formula	system	functional	remark	mean ICOHP of the intact back bonds to Nb before the modification (surface Nb bonded to 1 F of the added atoms) [eV]	mean ICOHP of the intact back bonds to Nb after the modification (surface Nb bonded to 1 F of the added atoms) [eV]
clean Nb(110) surface after uptake of 4.3 F atoms/nm²	lateral cell area of 0.92 nm²	r²SCAN+rVV10	from a provisional projection	-2.13	-2.02